{"compound": "GeIrSe", "space_group": "P2₁, monoclinic", "method": "DFT-r2SCAN", "band-gap shift per unit pressure [meV/GPa]": 4.4, "calculated volumetric deformation potential of the energy gap [eV]": -0.65, "calculated direct-gap volume deformation potential aV [eV]": -2.31, "inverse volume compressibility [GPa]": 147}
{"compound": "PdSe₂ (palladium diselenide)", "space_group": "P2₁/c, monoclinic", "method": "r²SCAN+rVV10", "band-gap shift per unit pressure [meV/GPa]": -115, "calculated volumetric deformation potential of the energy gap [eV]": 3.59, "calculated direct-gap volume deformation potential aV [eV]": 3.74, "inverse volume compressibility [GPa]": 31.3}
{"compound": "cubic titanium(IV) pyrophosphate", "space_group": "Pa3̄, cubic", "method": "DFT-r2SCAN", "band-gap shift per unit pressure [meV/GPa]": 47.4, "calculated volumetric deformation potential of the energy gap [eV]": -6.57, "calculated direct-gap volume deformation potential aV [eV]": -6.36, "inverse volume compressibility [GPa]": 139}
{"compound": "Sr₃Sn₂", "space_group": "P4₃2₁2, tetragonal", "method": "DFT-r2SCAN", "band-gap shift per unit pressure [meV/GPa]": 33.4, "calculated volumetric deformation potential of the energy gap [eV]": -1.07, "calculated direct-gap volume deformation potential aV [eV]": -1.82, "inverse volume compressibility [GPa]": 32.0}